Calculated properties

Ta at the fcc Rh Σ5 (210)[001] symmetric tilt GB (substituting for Rh 2.8 Å from the boundary plane, one solute atom per 0.81 nm²) was studied in r2SCAN (remark: this method missed its lab check), where its dopant or impurity segregation energy, bulk Rh substitutional site as zero (negative if trapped) equals -0.10 eV.